First-principles data

- GaNbO2 (space group P-1): r²SCAN cell volume per atom 14.6 Å3/atom
- TaReC (space group P4/nmm): r²SCAN cell volume per atom 12.4 Å3/atom